Simulation summary

formula, case, method, remark, ionization energy [eV]
BiAsSe₂Te, "two-dimensional (2D) nanosheet, -1% biaxial strain in its plane", PBE, doubtful, 5.78
WMoSe₄, "two-dimensional (2D) nanosheet, +1% biaxial strain in its plane", PBE+SOC, -, 5.13
GeBi₂Te₄, "two-dimensional (2D) nanosheet, +2% biaxial strain in its plane", HSE06, "doubtful: the step to a band edge, which was taken from another method's bands, may not hold here", 4.99
In₃GaSe₃S, two-dimensional (2D) nanosheet, LDA, -, 6.04